Computed values

A Ga atom (with a share of the trapped electrons; neighbours O at 1.85, 1.87 and 1.90 Å; nearest metal Ga at 2.44 Å; 3.36 Å from the defect) at interstitial H (charge -1; as a hydroxyl; nearest metals Ga at 2.4 Å, Ga at 2.6 Å, Ga at 3.0 Å, Ga at 3.4 Å and Ga at 3.4 Å) in amorphous Ga2O3 was studied in HSE06 on r2SCAN geometries (remark: such values missed their lab check; a learned potential made the glass; metals trap two of the electrons; includes a lasting rearrangement of the glass), where its quadrupole interaction constant C_Q of the ⁷¹Ga nucleus equals -24.0 MHz and its EFG asymmetry parameter η equals 0.64.